Task: estimate the r2SCAN+rVV10 result for a C atom (in C4H10Ga; bonded to 2 H, C and Ga, and to W of the surface) of reacted GaEt3 (split into C4H10Ga (on W) and C2H5 (on W)) on bare W(110) slab (at a coverage of 0.88/nm²) (remark: other products may be lower).
Answer: shortest C–H bond length 1.10 Å, length of the longest carbon–hydrogen bond 1.11 Å, interatomic distance between bonded C atoms 1.52 Å, C-Ga bond distance 2.06 Å, C–W bond length to the surface 2.64 Å and vertical position with respect to the top non-H surface atom prior to adsorption 2.7 Å

Task: estimate the r2SCAN+rVV10 result for a C atom (in C3H9Si; bonded to 3 H and Si; one of 3 alike) of the adsorbed product of the step SiMe3(NMe2) → SiMe3* + NMe2* on bare Ru(0001) (coverage 0.99 per nm²) (remark: the product may have lower forms).
Answer: shortest C–H bond length 1.09 Å, length of the longest carbon–hydrogen bond 1.10 Å, C-Si bond distance 1.89 Å and vertical position with respect to the top non-H surface atom prior to adsorption 3.2 Å

Q: What does r2SCAN+rVV10 give for a C atom (bonded to 3 H and C; 2.3 Å above the adsorbate-free surface's top heavy atom) of intact adsorbed GaEt3 on α-cristobalite SiO2(101) with 4.9 single silanols per nm² (coverage 0.61 per nm²)?
A: The shortest C–H bond length is 1.09 Å, the length of the longest carbon–hydrogen bond is 1.10 Å and the interatomic distance between bonded C atoms is 1.53 Å.

Q: What does r2SCAN+rVV10 give for a C atom (bonded to 3 H and Al, and to Ta of the surface; one of 2 alike) of intact adsorbed AlMe3 on structurally distorted (100)-oriented cubic TaN with a bare surface (at a coverage of 0.65/nm²) (remark: the thin slab distorts; the surface is metastable, as it has a lower form)?
A: The shortest C–H bond length is 1.09 Å, the length of the longest carbon–hydrogen bond is 1.10 Å, the C-Al bond distance is 2.04 Å, the C–Ta bond length to the surface is 2.53 Å and the vertical position with respect to the top non-H surface atom prior to adsorption is 1.9 Å.